Within HSE06, PdNiF$_{6}$ [#148] (spiral magnetic structure, 90° turn angle) is found to have a calculated energy band gap of 2.86 eV.
Within PBEsol, a 2D form of Cd$_{2}$SeTe is found to have a density of electronic states g(E) within roughly 0.2 eV on either side of the Fermi level of 0.238 states/eV per atom.